First-principles data

- rhombohedral NpAm6O12 [#148]: r2SCAN electron mass m* in the basal (ab) plane 2.9 mₑ, c-axis electron effective mass 2.9 mₑ
- hexagonal Ba3RhN3 [#176]: r2SCAN volume scaling exponent of the magnetic moment 1.54, incompressibility K 53.9 GPa